With CCSD(T)//ωB97X-D3(BJ), we obtain for gas-phase BH⁺ production via e⁻ + BH(PH$_{3}$) → BH⁺ + PH$_{3}$ + 2e⁻ (remark: not checked against measurements) a 0 K thermochemical limit for the reaction of 10.45 eV.